First-principles data

Ni3W [I4/mmm, #139] / hybrid DFT (HSE06) / E_form: 0.08 eV per atom
RuMn2C6N6 [P-31m, #162] / DFT (PBEsol) (remark: not the ground state) / E_form: 0.21 eV per atom
Mg2CaBa3 [P4/mmm, #123] / DFT (r2SCAN) / E_form: -0.03 eV per atom
Mn4STe3 [R3m] / PET-OMat-S (machine-learned potential) (remark: not the ground state) / E_form: -0.15 eV per atom
GaAuZr2 [Pmmm, #47] / DFT (PBEsol) / E_form: -0.57 eV per atom
Zn5S3SeTe [Imm2, #44] / PET-MAD-S 1.6 (machine-learned potential) / E_form: -0.87 eV per atom
HfZr3N4Se2 [Cm] / DFT (r2SCAN) / E_form: -1.88 eV per atom
Nb2V2CN3 [Pm] / DFT (PBEsol) / E_form: -1.00 eV per atom
RbH2SI [Pmma, #51] / r²SCAN+SOC / E_form: -0.82 eV per atom
SnMgBa4 [P4/mmm, #123] / LAK (remark: doubtful: it includes the strain energy of another functional's geometry) / E_form: -0.24 eV per atom
Nb2VTiN2 [Imm2, #44] / r²SCAN+SOC / E_form: -1.02 eV per atom
AuCNS [R3m, #160] / rev-vdW-DF2 / E_form: 0.45 eV per atom